Calculated properties

compound  case  functional  remark  result
a 5-layer stack of WS2 in AbA CaC AcA CaC AcA stacking  sites lettered from the bottom, anions in capitals  optB86b-vdW  not checked against measurements  mean electrostatic potential at the atomic positions in layer 2 referenced to that in layer 1 (bottom layer counted first) 63.6 mV; mean electrostatic potential at the atomic positions in layer 3 referenced to that in layer 2 (bottom layer counted first) -0.1 mV; mean electrostatic potential at the atomic positions in layer 4 referenced to that in layer 3 (bottom layer counted first) -0.1 mV; mean electrostatic potential at the atomic positions in layer 5 referenced to that in layer 4 (bottom layer counted first) -7.1 mV
few-layer WSe2 (8 layers, stacked AbA/BcB/CaC/AbA/BcB/CaC/AbA/BcB)  stacking listed bottom to top, anions in uppercase  rev-vdW-DF2 with spin-orbit coupling  not checked against measurements  mean electrostatic potential at the atomic positions in layer 2 referenced to that in layer 1 (bottom layer counted first) -42.5 mV; mean electrostatic potential at the atomic positions in layer 3 referenced to that in layer 2 (bottom layer counted first) -53.1 mV; mean electrostatic potential at the atomic positions in layer 4 referenced to that in layer 3 (bottom layer counted first) -53.0 mV; mean electrostatic potential at the atomic positions in layer 5 referenced to that in layer 4 (bottom layer counted first) -52.8 mV; mean electrostatic potential at the atomic positions in layer 6 referenced to that in layer 5 (bottom layer counted first) -52.9 mV; mean electrostatic potential at the atomic positions in layer 7 referenced to that in layer 6 (bottom layer counted first) -53.2 mV
5-layer stack of BN in Ab Bc Ab Ba Ac stacking  stacking listed bottom to top, anions in uppercase  rev-vdW-DF2 with spin-orbit coupling  not checked against measurements  mean electrostatic potential at the atomic positions in layer 2 referenced to that in layer 1 (bottom layer counted first) 157.2 mV; mean electrostatic potential at the atomic positions in layer 3 referenced to that in layer 2 (bottom layer counted first) -130.9 mV; mean electrostatic potential at the atomic positions in layer 4 referenced to that in layer 3 (bottom layer counted first) -1.5 mV; mean electrostatic potential at the atomic positions in layer 5 referenced to that in layer 4 (bottom layer counted first) 105.0 mV
5-layer stack of MoS2 in AbA CaC AcA CaC AcA stacking  stacking listed bottom to top, anions in uppercase  HSE06 on r2SCAN+rVV10 geometries  not checked against measurements  mean electrostatic potential at the atomic positions in layer 2 referenced to that in layer 1 (bottom layer counted first) 56.6 mV; mean electrostatic potential at the atomic positions in layer 3 referenced to that in layer 2 (bottom layer counted first) -0.1 mV; mean electrostatic potential at the atomic positions in layer 4 referenced to that in layer 3 (bottom layer counted first) -0.2 mV; mean electrostatic potential at the atomic positions in layer 5 referenced to that in layer 4 (bottom layer counted first) -6.5 mV